DFT results

Within transition-state theory on ωB97M-V//r²SCAN+rVV10, the reaction O-[C10H23Si]* + HfCl4 → O-HfCl3* + [C10H23Si]Cl at a full inhibitor layer of (dimethylamino)dimethyl(octyl)silane (bound by SiMe2(nOct)(NMe2) + H* → SiC10H23* + C2H7N; 2.8 per nm²) on a-SiO₂ (4.1 OH/nm²) (surface cell area 1.45 nm², p = 10 Pa) (remark: not checked against measurements; an unconfirmed saddle; one patch of a glass that a learned potential made; the slab has a lower form; with estimated vibrations) is found to have a log k (base 10, k in s⁻¹) for the surface reaction from the adsorbed state at 250 °C of -6.5.

The reaction HfCl4 → HfCl3* + Cl* at a full inhibitor layer of 1,2-ethanedithiol (bound by ethanedithiol + OH* → C2H5S2* + H2O; 3.3 per nm²), less one molecule per cell, on a-HfO₂ (6.7 OH/nm²) (surface cell area 1.19 nm², p = 10 Pa) was studied in transition-state theory on optB88-vdW//r²SCAN+rVV10 (remark: not checked against measurements; from a constrained structure, not a true saddle; one patch of a glass that a learned potential made; the inhibitors move aside, over an unknown barrier; the top may be a constrained point on the way into the layer; with estimated vibrations), where its log k (base 10, k in s⁻¹) for the surface reaction from the adsorbed state at 250 °C equals 8.5.

The reaction MoCl5 → MoCl4* + Cl* at a full inhibitor layer of FC6H4NH2 (bound by FC6H4NH2 + OH* → C6H5NF* + H2O; 3.6 per nm²) on a-Al₂O₃ (7.2 OH/nm²) (surface cell area 1.11 nm², p = 10 Pa) was studied in transition-state theory on rev-vdW-DF2//r²SCAN+rVV10 (remark: not checked against measurements; an unconfirmed saddle; one patch of a glass that a learned potential made; the adsorbed precursor is ionized, so this holds only at about one per cell; the slab has a lower form; with estimated vibrations), where its log k (base 10, k in s⁻¹) for the surface reaction from the adsorbed state at 400 °C equals 0.6.

Within transition-state theory on optB88-vdW//r²SCAN+rVV10, the reaction Ru(tmm)(CO)3 → C7H5O3Ru* + H* (by C-H scission; Ru(tmm)(CO)3 = tricarbonyl(trimethylenemethane)ruthenium) at a full inhibitor layer of ethanol (bound by EtOH → C2H5O* + ½ H2; 5.9 per nm²), less one molecule per cell, on bare Mo(110) (1.54 nm² cell, gas at 10 Pa) (remark: not checked against measurements; a lower path may exist; from a constrained structure, not a true saddle; the inhibitors move aside, over an unknown barrier; the reference layer relaxed to a lower form; the top may be a constrained point on the way into the layer; with estimated vibrations) is found to have a log k (base 10, k in s⁻¹) for the surface reaction from the adsorbed state at 250 °C of 3.3.

Within transition-state theory on HSE06-D3(BJ)//r²SCAN+rVV10, the reaction N-H* + MoO2Cl2 → N-MoOCl2(OH)* at a full inhibitor layer of butanethiol (bound by BuSH + NH2* → C4H9S* + NH3; 3.4 per nm²), less one molecule per cell, on Si(100)-(2×1) with one Si–NH₂ and one Si–H per dimer and all Si–NH₂ sites along the same edge of the row (surface cell area 1.18 nm², p = 10 Pa) (remark: not checked against measurements; with estimated vibrations) is found to have a log k (base 10, k in s⁻¹) for the surface reaction from the adsorbed state at 400 °C of -4.9.

The reaction RuO4 → RuO3* + O* at a full inhibitor layer of 1,2,4-triazole (bound by triazole → C2H2N3* + ½ H2; 5.6 per nm²) on clean (100)-oriented TiN surface (surface cell area 1.78 nm², p = 10 Pa) was studied in transition-state theory on optB88-vdW//r²SCAN+rVV10 (remark: not checked against measurements; from a constrained structure, not a true saddle; the top may be a constrained point on the way into the layer; with estimated vibrations), where its log k (base 10, k in s⁻¹) for the surface reaction from the adsorbed state at 250 °C equals -2.8 and its log10 of the probability of reaction per gas-surface collision at 250 °C equals -14.1.

The reaction O-[C6H11]* + MoO2Cl2 → O-MoOCl2(O[C6H11])* at a full inhibitor layer of 3-hexyne (bound by hexyne + H* → C6H11*; 2.8 per nm²), less one molecule per cell, on wurtzite-structure (B4) CoO(0001) with 5.7 bridging OH per nm², standing in for the native oxide of cobalt (surface cell area 1.40 nm², p = 10 Pa) was studied in transition-state theory on rev-vdW-DF2//r²SCAN+rVV10 (remark: not checked against measurements; an unconfirmed saddle; its electronic state is in doubt; this method nearly closes the oxide's gap; with estimated vibrations), where its log k (base 10, k in s⁻¹) for the surface reaction from the adsorbed state at 400 °C equals -1.3.

Within transition-state theory on rev-vdW-DF2//r²SCAN+rVV10, the reaction MoO2Cl2 → MoOCl* + O* + Cl* (in which further bonds part too) on W-terminated WC(0001), bare (surface cell area 0.88 nm², p = 10 Pa) (remark: this method missed its lab check on sticking probabilities; a bond of the adsorbed molecule is much longer than in the gas; a lower path may exist; a lower, reacted state exists; a structure isn't fully relaxed; other bonds change too; with estimated vibrations) is found to have a log k (base 10, k in s⁻¹) for the surface reaction from the adsorbed state at 250 °C of 2.7.

The reaction Ru(EtCp)2 → Ru(EtCp)* + EtCp* (Ru(EtCp)2 = bis(ethylcyclopentadienyl)ruthenium) at a full inhibitor layer of 1,2,4-triazole (bound by triazole → C2H2N3* + ½ H2; 5.4 per nm²) on bare Cu(111) (1.48 nm² cell, gas at 10 Pa) was studied in transition-state theory on rev-vdW-DF2//r²SCAN+rVV10 (remark: not checked against measurements; a lower path may exist; from a constrained structure, not a true saddle; the inhibitors move aside, over an unknown barrier; with estimated vibrations), where its log k (base 10, k in s⁻¹) for the surface reaction from the adsorbed state at 250 °C equals -42.5.

Within transition-state theory on rev-vdW-DF2//r²SCAN+rVV10, the reaction Ru(tmm)(CO)3 → Ru(tmm)(CO)2* + CO* (Ru(tmm)(CO)3 = tricarbonyl(trimethylenemethane)ruthenium) at a full inhibitor layer of butanoic acid (bound by nPrCOOH → C4H7O2* + ½ H2; 6.3 per nm²) on clean (0001) surface of ruthenium (surface cell area 1.57 nm², p = 10 Pa) (remark: not checked against measurements; a surface atom is drawn up, over an unknown barrier; from a constrained structure, not a true saddle; the inhibitors move aside, over an unknown barrier; the top may be a constrained point on the way into the layer; with estimated vibrations) is found to have a log k (base 10, k in s⁻¹) for the surface reaction from the adsorbed state at 250 °C of -52.6.

Within transition-state theory on rev-vdW-DF2//r²SCAN+rVV10, the reaction [C4H9S]* + AlEt3 → Et* + [C4H9S]AlEt2 (AlEt3 = triethylaluminium) at a full inhibitor layer of butanethiol (bound by BuSH → C4H9S* + ½ H2; 6.1 per nm²) on bare W(110) (1.48 nm² cell, gas at 10 Pa) (remark: not checked against measurements; an inhibitor lifts off the surface, over an unknown barrier; from a constrained structure, not a true saddle; with estimated vibrations) is found to have a log k (base 10, k in s⁻¹) for the surface reaction from the adsorbed state at 250 °C of -31.9.